Task: estimate the PET-OMat-S (machine-learned potential) result for ordered InP0.5As0.5 in No. 115 (+2% (100) biaxial strain, out-of-plane dimension fixed).
Answer: lowest Γ-point phonon frequency excluding acoustic modes (imaginary reported as negative) 61.70 cm-1

Task: estimate the DFT-LDA result for TiSSe in No. 156.
Answer: density of states within about 0.2 eV of the Fermi energy 0.268 states/eV per atom and mean carrier speed at the Fermi energy 3.702 10⁵ m/s

Task: estimate the DFT (PBE) result for MgCu2O3 in Imm2.
Answer: density of states within about 0.2 eV of the Fermi energy 0.794 states/eV per atom and largest atomic spin magnetic moment 0.530 μB
Measurements on MgCu2O3 (Pmmn) find an ordered moment of 0.32 μB (for Cu, very low temperature).

Task: estimate the DFT (PBE) result for CaCd2 in I4/mmm (remark: without LO-TO splitting).
Answer: highest optical phonon frequency at Γ 151 cm-1

Task: estimate the SevenNet-0 (machine-learned potential) result for BaTi2HfO6 in P4/mmm.
Answer: mean atomic volume 12 A^3/atom

Q: What does DFT-LDA give for Zr2Ti2VN5 in No. 166 (+1.6% (0001) biaxial strain, out-of-plane dimension fixed)?
A: The density of states within about 0.2 eV of the Fermi energy is 0.502 states/eV per atom.

Q: What does r2SCAN meta-GGA give for ordered W0.5Mo0.5Se1.5Te0.5 in No. 156?
A: The calculated min. direct gap is 0.932 eV.

Task: estimate the rev-vdW-DF2 result for zincblende Si0.5Sn0.5 (remark: without LO-TO splitting).
Answer: highest optical phonon frequency at Γ 333 cm-1

Task: estimate the PET-MAD-S 1.6+D3(BJ) (machine-learned potential) result for GeSSe in No. 156 (+1% axial strain in the [1-100] direction) (remark: without LO-TO splitting).
Answer: highest optical phonon frequency at Γ 360 cm-1

Task: estimate the DFT (PBEsol) result for LaTeF in No. 129.
Answer: lowest Γ-point phonon frequency excluding acoustic modes (imaginary reported as negative) 72.48 cm-1

Q: What does DFT (PBE) give for ordered Hf0.5Ti0.5O2 in No. 119 (+1.5% (001) biaxial strain, out-of-plane dimension fixed)?
A: The energy difference ΔE with respect to the unstrained lattice is 7.332 meV atom⁻¹ and the mean in-plane stress σ_∥ (positive = tensile) is 6.204 GPa.

Task: estimate the DFT-LDA result for ε-Cu3Sn in Pmmn (-2.4% biaxial strain in the (001) plane).
Answer: density of states within about 0.2 eV of the Fermi energy 0.252 states/eV per atom, energy difference ΔE with respect to the unstrained lattice 9.276 meV atom⁻¹ and mean in-plane stress σ_∥ (positive = tensile) -4.750 GPa

Q: What does MACE-MPA-0 (machine-learned potential) give for HgZnS2 in P3m1 (at 2 GPa)?
A: The lowest Γ-point phonon frequency excluding acoustic modes (imaginary reported as negative) is 45.83 cm-1.

Task: estimate the RPBE result for CsCl-type CaCd.
Answer: heat of formation -0.3 eV/atom

Q: What does DFT (PBE) give for ordered TiSi0.5Ge0.5 in No. 47 (under +2.25% shear between [001] and [010])?
A: The density of states within about 0.2 eV of the Fermi energy is 0.606 states/eV per atom, the energy difference ΔE with respect to the unstrained lattice is -0.614 meV atom⁻¹ and the τ is -0.486 GPa.

Task: estimate the r2SCAN meta-GGA result for MgSnP2 in No. 160.
Answer: mean atomic volume 25 A^3/atom